1. POF3/Rh(100): rev-vdW-DF2 nearest-neighbour O_ads–Rh_surf distance 2.04 Å, nearest-neighbour P_ads–Rh_surf distance 2.47 Å, d(O–P) in the adsorbate 1.76 Å, length of the longest P-F bond within the adsorbed species 1.67 Å